Computed values

| Compound | Symmetry | Theory | Remark | Result |
|---|---|---|---|---|
| cubic antiperovskite Ca3PN | - | GW (G0W0 from r2SCAN) | - | calculated lowest direct bandgap 2.07 eV; Z factor at the valence band edge 0.74; quasiparticle residue at the bottom of the conduction band 0.78 |
| Pt12InSn3 | P4/mmm | r²SCAN | - | Im ε_inter at ħω = 0.5 eV 10; Im ε_inter at ħω = 0.75 eV 16; Im ε_inter at ħω = 1 eV 25; Im ε_inter at ħω = 1.25 eV 33; Im ε_inter at ħω = 1.5 eV 36; Im ε_inter at ħω = 2 eV 44 |
| LuBiO4 | P2/c | r²SCAN | - | mean Bader basin volume V_Bader of Lu 11.4 Å3; mean Bader basin volume V_Bader of Bi 13.1 Å3; mean Bader basin volume V_Bader of O 12.8 Å3 |
| Sr5Ge5Si2 | C2/m | r²SCAN | - | Sr 4d projected DOS at the Fermi level (states/eV per Sr atom) 0.26; Ge 4s projected DOS at the Fermi level (states/eV per Ge atom) 0.017; Ge 4p projected DOS at the Fermi level (states/eV per Ge atom) 0.33; Si 3p projected DOS at the Fermi level (states/eV per Si atom) 0.22 |
| MgPd5As | P4/mmm | r²SCAN | - | Re εr at 633 nm wavelength -7.5; ε″(633 nm) 24 |
| Mg17In12 | I-43m | r²SCAN | metallic, and in good metals electrons carry most of the heat | Pugh ratio (K/G) 4.29; longitudinal wave velocity 3.66 km s⁻¹; shear-wave speed cs 1.54 km s⁻¹; Debye sound velocity vD 1.74 km s⁻¹; Debye temperature 182 K; minimum phonon thermal conductivity 0.46 W/(m K) |
| Lu2MoO6 | C2/c | r²SCAN | - | Mo–O nearest-neighbor distance 1.78 angstrom; Lu–O nearest-neighbor distance 2.13 angstrom |
| CsIn4I5 | C2/m | r2SCAN+rVV10 | - | mean atomic volume 43.7 A^3/atom |
| ZnGaON | Pmc2_1 | r²SCAN | - | electron density-of-states effective mass 0.17 m0; Nc at 300 K 1.8e+18 cm^-3; energy separation to the next conduction band 2.69 eV; effective hole mass 1.0 m0; effective hole mass for density of states calculations 3.2 m0; NV (300 K) 1.4e+20 cm^-3 |
| Y3Pd4Zn7 | C2/m | r²SCAN | - | calculated band gap 0.00 eV |
| Ba3MnThS6 | R-3c | r2SCAN+rVV10 | - | unsigned on-site spin magnetic moment (Mn, w/ SOC) 4.34 μB |
| Hf2MoGa | P4/mmm | r²SCAN | - | Hf 5d projected DOS at the Fermi level (states/eV per Hf atom) 0.44; Mo 4d projected DOS at the Fermi level (states/eV per Mo atom) 0.73; Ga 4s projected DOS at the Fermi level (states/eV per Ga atom) 0.011; Ga 4p projected DOS at the Fermi level (states/eV per Ga atom) 0.30 |
| Ta4Mo | I4/mmm | r²SCAN | - | number of 5d electrons per tantalum atom in filled states 4.0; mean energy of the filled tantalum 5d states measured from the Fermi level -1.80 eV; number of 4d electrons per molybdenum atom in filled states 5.4; mean energy of the filled molybdenum 4d states measured from the Fermi level -1.91 eV |
| Sr3Ca12Al | P4/mmm | r²SCAN | - | resistivity–mean free path product along the worst axis 37.4 ×10⁻¹⁶ Ω m² |
| HgGaAlS4 | I-4 | r²SCAN | - | principal EFG component Vzz at the Ga site -1.27 ×10²¹ V/m²; asymmetry parameter of the electric field gradient at Ga 0.00; absolute value of eQV_zz/h at the gallium nucleus 5.25 MHz; Ga NQR frequency ν_NQR (highest line) 2.62 MHz; principal EFG component Vzz at the Al site 0.50 ×10²¹ V/m²; asymmetry parameter of the electric field gradient at Al 0.00 |
| BaAg2AuIn | Imm2 | r²SCAN | - | bare intraband plasma frequency ħω_p 4.91 eV; minimum Drude plasma frequency over polarization directions 4.11 eV; LSPR quality factor −ε′/ε″ (λ = 633 nm) 1.2; solar energy absorption of an opaque layer 31 %; light transmittance τv of a 10 nm layer 40 %; bandwidth of hyperbolic dispersion 0.00 eV |
| Ti5Nb2Mo4 | P-1 | r²SCAN | - | mean Bader basin volume V_Bader of Ti 13.2 Å3; mean Bader basin volume V_Bader of Nb 19.0 Å3; mean Bader basin volume V_Bader of Mo 19.5 Å3 |
| YNi2Ge | R-3m | r²SCAN | - | Im ε_inter at ħω = 3 eV 7.4; Im ε_inter at ħω = 5 eV 7.9 |
| Rb2PuO4 | I4/mmm | r2SCAN+U | - | magnetic moment 0.00 μB per atom |
| LaMnAl11 | C2/m | r²SCAN | - | highest spin moment in any atom-centred sphere 2.76 μB |
| niobium(IV) telluride | P6_3/mmc | r2SCAN+rVV10 | - | bare intraband plasma frequency ħω_p 1.50 eV; minimum Drude plasma frequency over polarization directions 1.04 eV; first (lowest) plasmon energy 6.93 eV; solar energy absorption of an opaque layer 63 %; light transmittance τv of a 10 nm layer 37 %; bandwidth of hyperbolic dispersion 0.00 eV |
| In3Te2Se2 | C2/m | r2SCAN+rVV10 | - | In 5s projected DOS at the Fermi level (states/eV per In atom) 0.17; In 5p projected DOS at the Fermi level (states/eV per In atom) 0.067; Te 5s projected DOS at the Fermi level (states/eV per Te atom) 0.011; Te 5p projected DOS at the Fermi level (states/eV per Te atom) 0.19; Se 4p projected DOS at the Fermi level (states/eV per Se atom) 0.12 |
| TaVSb4 | Cm | r²SCAN | - | principal EFG component Vzz at the Ta site -15.0 ×10²¹ V/m²; asymmetry parameter of the electric field gradient at Ta 0.34; absolute value of eQV_zz/h at the tantalum nucleus 1152 MHz; Ta NQR frequency ν_NQR (highest line) 244 MHz; principal EFG component Vzz at the V site -3.80 ×10²¹ V/m²; asymmetry parameter of the electric field gradient at V 0.30 |
| SrPdP6 | C2/m | r²SCAN | - | hole eff. mass (5° from a) 0.21 m0; hole effective mass along the b axis 0.35 m0; effective hole mass along a direction tilted 5° from the normal to the a–b plane 6.0 m0 |